DFT results

compound  case  functional  remark  result
breakdown of Co(CH2CHCH2)(CO)2 already adsorbed on Al/Co-terminated CoAl(110) into Co(CH2CHCH2)(CO)* and CO*  -  rev-vdW-DF2  an earlier saddle may be higher  Co-O separation at the saddle point for the dissociating bond 2.96 angstrom; abs(ν_imag) at the TS, rigid slab 115 cm-1; net QTAIM charge on the adsorbate in the transition state -1.57 e; zero-point vibrational energy correction to the forward reaction barrier -0.03 eV
reaction Co(CH3C(O)CHC(CH2)O)(acac)* → Co(acac)* + CH3C(O)CHC(CH2)O* on Si-terminated CoSi2(111)  acac: acetylacetonate  rev-vdW-DF2  the barrier may be too low, as DFT didn't follow the whole path; the barrier may be far too high, as the path may not begin at the reactant's lowest pose  Co-O separation at the saddle point for the dissociating bond 2.41 angstrom; abs(ν_imag) at the TS, rigid slab 35 cm-1; net QTAIM charge on the adsorbate in the transition state -1.97 e; zero-point vibrational energy correction to the forward reaction barrier -0.02 eV
the reaction CoO(acac)* → CoO* + acac* on Co(0001)  acac: acetylacetonate  rev-vdW-DF2  the saddle has no imaginary mode on a rigid slab  Co-O separation at the saddle point for the dissociating bond 2.57 angstrom; net QTAIM charge on the adsorbate in the transition state -1.68 e; zero-point vibrational energy correction to the forward reaction barrier -0.08 eV